Crystal & Symmetry & Functional & Remark & Energy of mixing from PbSiO4 and PbGeO4 in the Pmn21 structure [meV/atom] \\
\hline
Pb2SiGeO8 & No. 6 & r2SCAN+D3(BJ) & doubtful: it includes the strain energy of another functional's geometry & 2.192 \\